DFT results

## gas-phase oxidative addition Ir(MeCp) + Si2H6 → Ir(MeCp)(SiH3)2
r2SCAN-D4//ωB97X-D3(BJ) results
remark: the same calculation in ωB97M-V missed its lab check on transition metals' reaction enthalpies; strong spin-orbit coupling is left out
enthalpy of reaction at 298 K: -355.3 kJ/mol

## gas-phase reaction BHCl2 → BCl2 + H
r2SCAN-D4//PBE0-D3(BJ) results
remark: not checked against measurements
reaction enthalpy at 298 K: 414.4 kJ/mol

## gas-phase ligand exchange between MoO2I2 and Zn(C2H5)2 to form MoO2(C2H5)I and Zn(C2H5)I
CCSD(T)//ωB97X-D3(BJ) results
remark: not checked against measurements
enthalpy of reaction at 298 K: -56.3 kJ/mol

## gas-phase reaction CH3CHCHN(CH3)CH3 → CH3CHCHNCH3 + CH3
CCSD(T)//PBE0-D3(BJ) results
reaction enthalpy at 298 K: 273.7 kJ/mol

## the gas-phase reaction Hf(N(CH3)2)3Cp + SiH3NHSiH3 → Hf(N(SiH3)2)(N(CH3)2)3 + CpH, second reactant: a molecular model of an imide bridge; surface modeled: silicon nitride
PW6B95-D3(BJ)//ωB97X-D3(BJ) results
remark: not checked against measurements
enthalpy of reaction at 298 K: 53.4 kJ/mol

## gas-phase reaction SiCl3(CH2CH2CH3) + B(OH)(OSiH3)2 → SiCl2(CH2CH2CH3)(OB(OSiH3)2) + HCl, second reactant: a molecular model of boron's hydroxyl; surface modeled: silica
PBE0-D3(BJ)//ωB97X-D3(BJ) results
remark: not checked against measurements
enthalpy of reaction at 298 K: -12.8 kJ/mol

## gas-phase reaction Ir(allyl)(CO)2 + H2 → IrH(CO)2 + propene
ωB97M(2)//PBE0-D3(BJ) results
remark: not checked against measurements
reaction enthalpy at 298 K: 143.5 kJ/mol

## gas-phase reaction Se(NEt2)2 → Se(NHEt)(NEt2) + C2H4
ωB97M(2)//PBE0-D3(BJ) results
remark: not checked against measurements
reaction enthalpy at 298 K: 80.5 kJ/mol

## MoOCl4 + SiH2Cl2 → Mo(SiH2ClO)Cl5 (addition, gas phase)
PW6B95-D3(BJ)//ωB97X-D3(BJ) results
remark: not checked against measurements
enthalpy of reaction at 298 K: 39.1 kJ/mol

## gas-phase reaction BH2OCH(CH2N(CH3)2)(CH3) → BH2OCH(CH2NCH3)(CH3) + CH3
ωB97M(2)//PBE0-D3(BJ) results
remark: not checked against measurements
reaction enthalpy at 298 K: 314.2 kJ/mol

## the gas-phase reaction CH3CHCO → CH3CH + CO
CCSD(T)//PBE0-D3(BJ) results
remark: not checked against measurements
reaction enthalpy at 298 K: 298.1 kJ/mol

## gas-phase reaction SiCl3OH → SiCl2OH + Cl
rev-vdW-DF2//PBE0-D3(BJ) results
remark: not checked against measurements
reaction enthalpy at 298 K: 446.2 kJ/mol

## gas-phase reaction MoO2Br2 + SiH(NH2)3 → MoH(O)2Br + SiBr(NH2)3, second reactant: a molecular model of a hydride on nitride; surface modeled: silicon nitride
ωB97M-V//ωB97X-D3(BJ) results
remark: not checked against measurements
enthalpy of reaction at 298 K: 14.3 kJ/mol
ΔG_rxn (100 °C, 1 bar): 10.3 kJ/mol
ΔG_rxn (200 °C, 1 bar): 9.0 kJ/mol
ΔG_rxn (300 °C, 1 bar): 7.6 kJ/mol
ΔG_rxn (400 °C, 1 bar): 6.1 kJ/mol

## the gas-phase reaction BH2(OMe) → BH3 + HCHO
CCSD(T)//PBE0-D3(BJ) results
remark: not checked against measurements
reaction enthalpy at 298 K: 236.9 kJ/mol

## gas-phase reaction Al(dmap)I2 → Al(CH3N(CH2)CH3)I2 + CH3CHO, dmap: 1-dimethylamino-2-propoxide
ωB97M(2)//PBE0-D3(BJ) results
remark: not checked against measurements
reaction enthalpy at 298 K: 269.3 kJ/mol

## gas-phase reaction AlCl2(NEt2) → AlCl2(NHEt) + C2H4
ωB97M-V//PBE0-D3(BJ) results
remark: not checked against measurements
reaction enthalpy at 298 K: 72.0 kJ/mol
Gibbs free energy change of the reaction at 298 K and 1 bar: 21 kJ/mol
Gibbs free energy change of the reaction at 500 K and 1 bar: -16 kJ/mol
Gibbs free energy change of the reaction at 700 K and 1 bar: -51 kJ/mol